Simulation summary

CsVP2S7 in C2 / r2SCAN meta-GGA / electron m* at 4° relative to the a axis: 4.1 m_e / effective electron mass in the b direction: 21 m_e
OsSi$_{4}$As$_{4}$ in P1 / r2SCAN meta-GGA / effective electron mass at 18° to the [101] direction: 0.30 m_e / effective electron mass at 6° to the [11$\bar{1}$] direction: 0.52 m_e / effective electron mass at 13° to the [1$\bar{1}$0] direction: 0.73 m_e
RbKRhF$_{6}$ in P3m1 / r2SCAN meta-GGA / electron effective mass in the ab plane: 13 m_e
PbIn2PaBr8 in P2/m / r2SCAN+rVV10 / effective electron mass at 9° to the [10$\bar{1}$] direction: 6.4 m_e / effective electron mass in the b direction: 14 m_e / effective electron mass at 5° to the [101] direction: 30 m_e